Calculated properties

formula	symmetry	case	theory	remark	result
RuPSe	P2₁/c	-	r2SCAN meta-GGA	without LO-TO splitting	highest zone-center phonon frequency 382 cm-1
LaLiZn₂Al	Imm2	-	OFR2	-	density of states within about 0.2 eV of the Fermi level 0.762 states/eV per atom
K4InI3Br2	C2/m	+3% uniaxial strain along [010], other dimensions held	r2SCAN meta-GGA	-	mean distance to the nearest neighbour 3.366 Å; shortest distance from In to its first shell of neighbours 3.452 Å; longest distance from In to its first shell of neighbours 3.555 Å
AgInRuH₆	P312	-	r2SCAN meta-GGA	-	lowest optical phonon at the zone centre (negative if imaginary) 67.02 cm⁻¹